compound	space group	functional	formation energy from the elements [eV atom⁻¹]
Pt$_{9}$Cu$_{2}$Au	P4/mmm	DFT (r2SCAN)	-0.07